RPBE//rev-vdW-DF2 run on reaction Ir(EtCp)(chd)* → Ir(cyclo[CH2CHCHCHCHCH])(EtCp)* + H* on Ir(111) precovered with 3.7 NH per nm², 1.61 nm² cell, chd: 1,3-cyclohexadiene (remark: the layer has a lower arrangement that the search missed; the search may have missed a lower arrangement of the layer; it binds differently on the clean surface) finished: transition-state energy relative to that on the clean surface, both referenced to the gas phase = 0.93 eV
r2SCAN+rVV10//rev-vdW-DF2 run on Rh(acac)(CO)2* = Rh(acac)(CO)* + CO* on Al-covered Rh(111), 11.4 Al per nm², 1.57 nm² cell, acac: acetylacetonate (remark: the same calculation in rev-vdW-DF2 missed its lab check on clean surfaces' barriers; the layer has a lower arrangement that the search missed; the surface itself rearranges; the search may have missed a lower arrangement of the layer; the slab's lower magnetic state isn't used; it binds differently on the clean surface) finished: transition-state energy relative to that on the clean surface, both referenced to the gas phase = -0.31 eV
rev-vdW-DF2 run on decomposition of surface-bound CO2 to surface-bound CO and O on Si-terminated Mo3Si(110) bearing an O precoverage of 17.0 per nm², supercell area of 1.35 nm² (remark: this method missed its lab check on clean surfaces' barriers; the layer has a lower arrangement that the search missed; the surface itself rearranges; counts from the reactant's rearranged layer; the top may be too high, as its layer is in a higher form than the reactant's; the search may have missed a lower arrangement of the layer; may include a further rebuilding of the surface; it binds differently on the clean surface) finished: transition-state energy relative to that on the clean surface, both referenced to the gas phase = 1.57 eV
RPBE//rev-vdW-DF2 run on reaction W(CH3)6* → W(CH3)5* + CH3* on Si-terminated tetragonal WSi2(112) precovered with 14.5 Si per nm², supercell area of 1.24 nm² (remark: the search may have missed a lower arrangement of the layer; it binds differently on the clean surface) finished: transition-state energy relative to that on the clean surface, both referenced to the gas phase = 0.52 eV